Computed values

FeAlGe [I4mm] by PBEsol => C12 131.0 GPa, C13 108.0 GPa, C33 248.5 GPa, C44 124.2 GPa, largest local spin magnetic moment μ_spin 1.109 μB, VRH Poisson's ratio 0.265
tetragonal Ga2NiMn [#123] by PBEsol => C12 86.47 GPa, C13 142.2 GPa, C33 188.3 GPa, C44 102.5 GPa, largest local spin magnetic moment μ_spin 2.230 μB, MCA energy (positive for easy-axis anisotropy) 0.107 meV/atom
L12 Pt3V by LDA => C12 231.7 GPa, C44 161.2 GPa, largest local spin magnetic moment μ_spin 1.276 μB, VRH Poisson's ratio 0.308, speed of sound (longitudinal, polycrystalline) 5.007 km s⁻¹, polycrystalline shear wave velocity 2.635 km s⁻¹ [measured: Pt3V (phase not stated): ordered moment 1 μB (for V, 1.7 K, atomically ordered)]
tetragonal Pd2FeTi [#139] by r2SCAN (remark: doubtful) => C12 160.8 GPa, C13 129.9 GPa, C33 279.0 GPa, C44 97.39 GPa, largest local spin magnetic moment μ_spin 3.051 μB, VRH Poisson's ratio 0.305
L21 GaCo2Fe by PBEsol => C12 182.7 GPa, C44 148.0 GPa, largest local spin magnetic moment μ_spin 2.764 μB, VRH Poisson's ratio 0.306, speed of sound (longitudinal, polycrystalline) 6.185 km s⁻¹, polycrystalline shear wave velocity 3.270 km s⁻¹
cubic CoNiZrHf [#216], on the lattice of HfZrRuCo by PBEsol => C12 101.3 GPa, C44 38.36 GPa, largest local spin magnetic moment μ_spin 0.540 μB, VRH Poisson's ratio 0.363, speed of sound (longitudinal, polycrystalline) 4.218 km s⁻¹, polycrystalline shear wave velocity 1.956 km s⁻¹
MnCoSi [I4mm] by PBEsol => C12 128.3 GPa, C13 202.4 GPa, C33 269.6 GPa, C44 158.3 GPa, largest local spin magnetic moment μ_spin 1.825 μB, VRH Poisson's ratio 0.305 [measured: MnCoSi (TiNiSi type, Pnma): ordered moment 3 μB (for Mn, approximate)]
tetragonal InCoFe [#107] by PBEsol => C12 116.9 GPa, C13 126.4 GPa, C33 177.8 GPa, C44 87.86 GPa, largest local spin magnetic moment μ_spin 2.492 μB, MCA energy (positive for easy-axis anisotropy) -0.032 meV/atom
MnRhCoGe [F-43m] by LDA => C12 205.6 GPa, C44 111.9 GPa, largest local spin magnetic moment μ_spin 3.264 μB, MCA energy (positive for easy-axis anisotropy) 0.000 meV/atom, magnetocrystalline anisotropy energy density (positive for an easy axis) 0.000 MJ/m³, orbital contribution to the magnetic moment of the most magnetic element 0.018 μB
tetragonal FeCo2Nb [#123] by r2SCAN (remark: not the ground state; doubtful: it relaxed to a cell whose proportions differ from the given one's by over 8%) => C12 117.1 GPa, C13 166.9 GPa, C33 290.5 GPa, C44 120.7 GPa, largest local spin magnetic moment μ_spin 3.114 μB, orbital contribution to the magnetic moment of the most magnetic element 0.052 μB
tetragonal Rh2MnSc [#123] by PBEsol => C12 109.8 GPa, C13 129.2 GPa, C33 265.6 GPa, C44 90.07 GPa, largest local spin magnetic moment μ_spin 3.595 μB, MCA energy (positive for easy-axis anisotropy) -0.071 meV/atom
rhombohedral La2MgSiSe6 [#148] by PBEsol (remark: doubtful: two programs disagree under PBEsol) => C12 55.11 GPa